Computed values

crystal, functional, remark, activation enthalpy ΔH‡ at 298 K for the triplet pathway from isolated reactants [kJ mol⁻¹]
gas-phase oxidative addition Mo(EtCp)2 + CH4 → MoH(EtCp)2(CH3), PBE0-D3(BJ)//ωB97X-D3(BJ), the same calculation in ωB97M-V missed its lab check on activation energies, 164.6